{"formula": "single I-for-Ti substitution 1.3 Å under the Al-terminated (110) face of γ-phase TiAl", "case": "4-atom reference cell for Miller indices, I off its nominal site in the optimized geometry", "xc": "rev-vdW-DF2", "remark": "metastable, as the impurity lies lower away from the site", "height of I above the clean surface's top atoms [Å]": 0.61, "displacement of I from the lattice site [Å]": 1.92, "distance from I to the nearest Al [Å]": 2.92, "distance from I to the nearest Ti [Å]": 3.26, "Bader charge of I [e]": -0.81, "largest displacement of a host atom [Å]": 0.52}
{"formula": "short-circuited Cu(110)/wurtzite AlN(0001)/Cu(110) capacitor", "case": "8 cation layers, mismatch taken up by straining the fcc Cu, abrupt interfaces, no domain walls, layers counted from the electrode the polarization points away from", "xc": "r²SCAN+rVV10", "remark": "not checked against measurements", "out-of-plane polar cation-anion offset in cation plane 7 [Å]": 0.57, "out-of-plane polar cation-anion offset in cation plane 8 [Å]": 0.61}
{"formula": "Si2H6 on 2×1-reconstructed Si0.5Ge0.5(100) with both atoms of each dimer capped by one H", "case": "molecularly adsorbed at 0.82 per nm²", "xc": "r²SCAN+rVV10", "remark": "one random arrangement of the alloy; some Bader basins are ill defined", "net Bader charge on the adsorbate [e]": -0.03}
{"formula": "ScSi", "sg": "Cmcm", "case": "(021) surface, outer planes as cut: Sc/Sc/Si/Si at depths of 0.0/0.2/1.3/1.8 Å, axes: 4.0 × 9.9 × 3.7 Å", "xc": "RPBE//rev-vdW-DF2", "remark": "not checked against measurements", "surface energy (at mid-range chemical potentials) [J/m2]": 1.68}
{"formula": "an isolated pair of neutral Cl and Ba atoms", "case": "lowest electronic state found, head-on collision, by centre-of-mass energy", "xc": "scalar-relativistic ωB97M-V", "remark": "not checked against measurements", "distance of closest approach (at 1000 eV) [Å]": 0.592, "distance of closest approach (at 3000 eV) [Å]": 0.4015}
{"formula": "C on Cl's site in free-standing monolayer BiOCl", "xc": "HSE06 hybrid DFT", "remark": "a further charge may be stable", "most stable charge with Fermi level in mid gap [e]": 2, "highest stable charge [e]": 2, "lowest stable charge [e]": -2}
{"formula": "non-crystalline Ga-Zn oxide of metal composition Ga:Zn = 2:1", "case": "O atom (bonded to 2 Ga and 1 Zn; 3.06 Å from the defect) at interstitial H (charge -1; as a hydroxyl; nearest metals Zn at 2.6 Å, Zn at 2.6 Å, Zn at 2.6 Å, Zn at 2.7 Å and Zn at 2.7 Å)", "xc": "HSE06 on r²SCAN geometries", "remark": "such values missed their lab check; a learned potential made the glass; metals trap two of the electrons, and in HSE06 such forms are almost never as stable as charge +1; includes a lasting rearrangement of the glass; the sign means little, as η is near 1", "quadrupole coupling C_Q of ¹⁷O [MHz]": 5.27}
{"formula": "hydroxylated α-Al2O3(0001), with 5.1 terminal OH and 5.1 bridging OH per nm²", "case": "reaction O-H* + HfCl4 → O-HfCl3* + HCl (first ligand exchange), simulation box cross-sectional area: 1.37 nm2", "xc": "RPBE//r²SCAN+rVV10", "remark": "not checked against measurements; includes a rearrangement of the surface; other bonds change too", "adsorption energy before reaction (negative if bound) [eV]": -0.25}
{"formula": "fluorine replacing one host atom in the outermost plane of the copper (100) surface", "case": "fluorine relaxes away from the ideal site", "xc": "rev-vdW-DF2", "remark": "this method missed its lab check on pure metals", "substitution energy (F taken from gaseous HF minus ½ H2, Cu returned to solid Cu) [eV]": -0.08, "segregation energy (from the like site 5.4 Å deep, negative if this site is favored) [eV]": -1.92}
{"formula": "amorphous In-Ga-Zn oxide (In:Ga:Zn = 1:2:1)", "case": "O atom (bonded to 2 Ga and 1 Zn; 3.08 Å from the defect) at an O vacancy holding one H (charge -1; as H on metal; the missing O was bonded to 3 Ga; nearest metals In at 1.6 Å, Zn at 1.7 Å, In at 2.6 Å, Ga at 2.7 Å and Zn at 3.9 Å)", "xc": "HSE06 on r²SCAN geometries", "remark": "such values missed their lab check; a learned potential made the glass; metals trap two of the electrons, and in HSE06 such forms are almost never as stable as charge +1", "quadrupole coupling C_Q of ¹⁷O [MHz]": -4.63}
{"formula": "non-crystalline In-Zn oxide of metal composition In:Zn = 2:1", "case": "O atom (neighbours Zn at 1.88 Å (which has 4 O), In at 2.07 Å (5 O), In at 2.13 Å (5 O); 2.49 Å from the defect) at interstitial H (charge -1; as H on metal; nearest metals Zn at 1.6 Å, In at 2.1 Å, In at 3.1 Å, In at 3.6 Å and Zn at 3.6 Å)", "xc": "r²SCAN ΔSCF", "remark": "not checked against measurements; a learned potential made the glass; usually not the lowest form at this charge; without the cell's charged background, about 0.2 eV higher per unit of positive charge", "core-level O 1s binding-energy shift (relative to its element's mean in the defect-free film) [eV]": -0.36}
{"formula": "initially clean, siloxane-terminated α-quartz SiO2(0001) with 0.7 O/nm² replaced by Cl (2 Cl per O)", "case": "periodic surface cell, 1.44 nm² in area", "xc": "rev-vdW-DF2//r²SCAN+rVV10", "shift of the vacuum level from the unmodified surface (against the potential deep in the slab) [eV]": 0.00}
{"formula": "amorphous In-Ga-Zn-O (In:Ga:Zn = 1:3:2)", "case": "O atom (bonded to 1 In and 3 Zn; to 1 In and 2 Zn without the defect; 2.73 Å from the defect) at interstitial H (charge -1; as H on metal; nearest metals In at 1.8 Å, Ga at 2.7 Å, Ga at 2.7 Å, Zn at 2.8 Å and Zn at 2.9 Å)", "xc": "HSE06 on r²SCAN geometries", "remark": "such values missed their lab check; a learned potential made the glass; usually not the lowest form at this charge", "quadrupole coupling C_Q of ¹⁷O [MHz]": -2.65}
{"formula": "(100)-oriented MgO with a clean surface", "case": "reaction Mg* + CF3COOH(g) → Mg(CF3COO)* + H* (on O) at a top Mg atom (originally bonded to 5 O), periodic surface cell, 1.41 nm² in area", "xc": "RPBE//r²SCAN+rVV10", "remark": "not checked against measurements", "reaction energy of the ligand's uptake [eV]": -0.70}
{"formula": "amorphous In-Ga-Zn oxide (In:Ga:Zn = 1:3:6)", "case": "Zn atom (bonded to 4 O at 1.94 to 2.11 Å), defect-free, quenched sample 4", "xc": "HSE06 on r²SCAN geometries", "remark": "such values missed their lab check; a learned potential made the glass", "quadrupole coupling C_Q of ⁶⁷Zn [MHz]": 22.4}
{"formula": "gas-phase dissociation BMe2(OSiH3)⁺ → BMe(OSiH3)⁺ + CH3", "xc": "ωB97M-V//ωB97X-D3(BJ)", "remark": "not checked against measurements", "dissociation energy at 0 K [eV]": 0.37}